1. Mo2O7Sm2 (space group I41/a, #88): r2SCAN+U m_e* 1.70 m0
2. Cs2NaInBi2 (space group Ibam): r2SCAN+rVV10 m_e* 0.12 m0
3. Cu3ScTe3 (space group R-3): r²SCAN m_e* 1.10 m0
4. AcNiO6Tc (space group P312, #149): r2SCAN+U m_e* 0.83 m0
5. Ge4K2O7 (space group P-3m1, #164): r²SCAN m_e* 0.80 m0
6. FSeZn (space group C2, #5): r²SCAN m_e* 0.49 m0
7. As4Cs2Mg3Si (space group C222, #21): r2SCAN+rVV10 m_e* 0.51 m0
8. KLaSe4Sr2 (space group P2/m, #10): r2SCAN+rVV10 m_e* 0.52 m0
9. Sr3Mn2O8 (space group R-3m): r2SCAN+U m_e* 3.70 m0
10. Ba4YFe3O12 (space group P-1): r2SCAN+U m_e* 2.10 m0
11. CrF6Ra (space group C2/m, #12): r2SCAN+U m_e* 23.00 m0
12. ClH2NdO2 (space group P21/m, #11): r²SCAN m_e* 0.96 m0